Crystal & Space group & Theory & Density of states within about 0.2 eV of the Fermi level [states/eV per atom] \\
\hline
In₂Sb₂Se₃Te₃ & Imm2 & OFR2 & 0.508 \\